Computed values

Compound & Symmetry & System & Method & Remark & Result \\
\hline
Ga$_3$PSb$_2$ & P3m1 & - & GGA-PBE & - & N(E) within ~0.4 eV of E$_F$ 0.056 states/eV per atom \\
NbTaC2 & P4/mmm & Pb substituting for Ta, 1 in 8 & GGA-PBEsol & - & N(E) within ~0.4 eV of E$_F$ 0.347 states/eV per atom \\
Al$_4$N$_3$As & Amm2 & - & GGA-PBE & - & N(E) within ~0.4 eV of E$_F$ 0.103 states/eV per atom \\
Mg$_6$CuSb & Amm2 & - & GGA-PBEsol & - & N(E) within ~0.4 eV of E$_F$ 0.352 states/eV per atom \\
Ni$_2$NH & P$\bar{4}$m2 & - & GGA-PBEsol & - & N(E) within ~0.4 eV of E$_F$ 0.340 states/eV per atom \\
Au$_5$Sn & R32 & - & GGA-PBEsol & doubtful & N(E) within ~0.4 eV of E$_F$ 0.254 states/eV per atom \\
AlB4N3P2 & Cm & neutral N vacancy (site 2 of 3), 30-atom cell & GGA-PBEsol & - & N(E) within ~0.4 eV of E$_F$ 0.134 states/eV per atom \\
TaNb$_3$S$_8$ & P2/m & - & GFN1-xTB (tight binding) & - & N(E) within ~0.4 eV of E$_F$ 0.886 states/eV per atom \\
NiSn$_4$ & Ccce & - & r²SCAN & doubtful: this method may have relaxed the cell to another structure than the given one & N(E) within ~0.4 eV of E$_F$ 0.414 states/eV per atom \\
HfZrAl & Ima2 & - & GGA-PBE & - & N(E) within ~0.4 eV of E$_F$ 0.981 states/eV per atom \\
RuIrO$_4$ & P$\bar{4}$2$_1$m & - & BLYP & - & N(E) within ~0.4 eV of E$_F$ 0.529 states/eV per atom \\
PtSSe & P3m1 & P$_{\mathrm{Se}}$ (site 3 of 4), 1 of 12 replaced & rev-vdW-DF2 & doubtful: the average over energy may be far from the value at the Fermi level itself, and can even change the other way & N(E) within ~0.4 eV of E$_F$ 0.213 states/eV per atom \\
W$_2$MoSi$_6$ & C2/m & Bi$_{\mathrm{Si}}$ (next to 2 Mo, 5 Si and 3 W), 1 of 30 replaced & r²SCAN & - & N(E) within ~0.4 eV of E$_F$ 0.116 states/eV per atom \\
RuO2 & I41/amd & - & GGA-PBE & - & N(E) within ~0.4 eV of E$_F$ 0.662 states/eV per atom \\
LaHg & P4/mmm & Ga$_{\mathrm{Hg}}$, biaxial ε$_∥$ = +3% on (001), doping level 1/16 & r²SCAN & - & N(E) within ~0.4 eV of E$_F$ 1.051 states/eV per atom \\
ScTiC$_2$ & R$\bar{3}$m & Hf$_{\mathrm{Sc}}$, x_Hf = 25% & WC & - & N(E) within ~0.4 eV of E$_F$ 0.348 states/eV per atom \\
V$_2$N$_3$ & P$\bar{3}$m1 & Mn$_{\mathrm{V}}$, 1 of 14 replaced & r²SCAN & doubtful & N(E) within ~0.4 eV of E$_F$ 0.440 states/eV per atom \\
Hf$_2$ZrCN$_2$ & Imm2 & neutral v$_{\mathrm{Zr}}$, 30-atom supercell & GGA-PBEsol & - & N(E) within ~0.4 eV of E$_F$ 0.212 states/eV per atom \\
ZrTa4C5 & C2/m & - & GGA-PBEsol & - & N(E) within ~0.4 eV of E$_F$ 0.291 states/eV per atom \\
Sn$_5$Si$_7$ & Cm & As$_{\mathrm{Si}}$ (site 2 of 7), x_As = 14.3% & r²SCAN & - & N(E) within ~0.4 eV of E$_F$ 0.239 states/eV per atom \\
Li$_2$AgIn & F$\bar{4}$3m & neutral Li$_{\mathrm{In}}$, 32-atom supercell & GGA-PBEsol & - & N(E) within ~0.4 eV of E$_F$ 0.316 states/eV per atom \\
TiVCo$_6$N$_2$ & Fm$\bar{3}$m & - & GGA-PBE & - & N(E) within ~0.4 eV of E$_F$ 0.995 states/eV per atom; degree of spin polarisation around E$_F$ 8.07 %; largest on-site spin moment 1.464 μB \\
NbWS2Se2 & P-6m2 & Bi substituting for Nb, 1 in 4 & PBE+D3(BJ) & - & N(E) within ~0.4 eV of E$_F$ 0.367 states/eV per atom \\
PtPd2NiGe4 & Pm & As substituting for Ge (next to 2 Ni, 3 Pd and 1 Pt), 25% As & r²SCAN & - & N(E) within ~0.4 eV of E$_F$ 0.352 states/eV per atom \\